| Formula | Symmetry | System | Method | Electronic density of states near the Fermi level (within about 0.4 eV) [states/eV per atom] |
|---|---|---|---|---|
| A15 V3Sn | Pm-3n | In substituting for V, 1 in 24 | r2SCAN-L | 1.076 |
| A15 trichromium silicide | - | Cu_Cr defect, 1 out of 24 | DFT-PBEsol | 0.732 |
| Y3Ni8Ag | R3m | Sc_Y defect (next to 12 Ni and 4 Y), 1 out of 9 | DFT (r2SCAN) | 0.806 |
| Ir2Ni4In2C | P4/mmm | - | HSEsol | 0.244 |
| Ta2Ru5Al3 | P-1 | Hg substituting for Al (site 1 of 2), 1 in 9 | r2SCAN+D3(BJ) | 0.395 |
| TaAu5 | Amm2 | - | hybrid DFT (HSE06) | 0.403 |
| Mg2AuZn3 | R-3m | - | r2SCAN+SOC | 0.237 |
| La2Zn2Al3 | Cmcm | Y_La defect (12-fold site), 12.5% Y substitution | DFT (r2SCAN) | 0.488 |